Computed values

Ir(111) with a quarter monolayer of O adsorbed at fcc hollows in a (2×2) pattern, reacted CF2 (split into CF (on Ir and O) and F (on Ir)), at a coverage of 0.98/nm² by r2SCAN on r2SCAN+rVV10 geometries (remark: other products may be lower) => work function with the adsorbate 6.16 eV
electron-induced loss of a singly charged chlorine cation from gas-phase SiFClBr leaving neutral SiFBr and 2 free electrons by ωB97M-V//ωB97X-D3(BJ) (remark: not checked against measurements) => thermochemical threshold energy at 0 K 15.62 eV
Mo substituting for one Si atom at a depth of 4.4 Å in Co/Si-terminated CoSi(100) by BEEF-vdW on rescaled rev-vdW-DF2 geometries (remark: the same calculation in rev-vdW-DF2 missed its lab check on pure metals; the clean slab may be magnetic) => substitution energy (Mo taken from solid Mo, Si returned to solid Si) 2.07 eV
cobalt disilicide (CoSi$_{2}$) (No. 225), unsupported 1.13-nm-thick nanosheet with (110) faces, made, 6-layer slab by r2SCAN => density of states at the Fermi level 0.373 states/(eV atom)